First-principles data

According to r2SCAN, the neutral point defect V_Zn in B2 ZnSc [No. 221] (Zn-rich growth conditions) has a ΔE_f without atomic relaxation of 1.81 eV and a change in total magnetic moment of 0.0 Bohr magnetons. At the r2SCAN level, the neutral point defect V_Nb in NbGd3O7 [No. 20] (Nb-rich growth conditions) shows a ΔE_f without atomic relaxation of 18.71 eV and a change in total magnetic moment of 3 Bohr magnetons. At the r2SCAN level, the neutral point defect V_Fe in Mo3FeS4 [No. 2] (Fe-rich growth conditions) shows a ΔE_f without atomic relaxation of 0.36 eV. According to r2SCAN, a neutral Ga vacancy in SrGa12O19 [P63/mmc] (site 12k at 0.17 0.34 0.11, Ga-rich) has a ΔE_f without atomic relaxation of 10.26 eV and a change in total magnetic moment of 1 Bohr magnetons. According to r2SCAN, the neutral point defect V_Os in Os3Th7 [No. 186] (Os-rich growth conditions) has a ΔE_f without atomic relaxation of 2.10 eV and a change in total magnetic moment of 0.0 Bohr magnetons. According to r2SCAN, the neutral point defect V_Zn in stannite-type GaZn2CuS4 (Zn-rich growth conditions) has a ΔE_f without atomic relaxation of 3.37 eV. At the r2SCAN level, the neutral point defect V_Zn in stannite-type ZnCu2GeS4 (Zn-rich growth conditions) shows a ΔE_f without atomic relaxation of 2.37 eV and a change in total magnetic moment of 0.0 Bohr magnetons. At the r2SCAN level, a neutral B vacancy in Fe5SiB2 [I4/mcm] (B-rich) shows a ΔE_f without atomic relaxation of 1.28 eV and a change in total magnetic moment of 0.3 Bohr magnetons.